{"formula": "Ga vacancy with added H near the interface of amorphous HfO2 on amorphous InGaZnO4", "case": "z = 1.0 Å into amorphous InGaZnO4, with z = 0 at interface 1", "xc": "HSE06 hybrid DFT", "remark": "one site in one model; includes a wider rearrangement of the stack; an unsure charge correction; a broken-symmetry spin state; not checked against measurements", "binding energy (positive if bound) relative to interstitial H 5.8 Å into the amorphous InGaZnO4 (Fermi level at the VBM of amorphous InGaZnO4) [eV]": -0.84, "binding energy (positive if bound) relative to interstitial H 5.8 Å into the amorphous InGaZnO4 (Fermi level at mid-gap of amorphous InGaZnO4) [eV]": 0.38}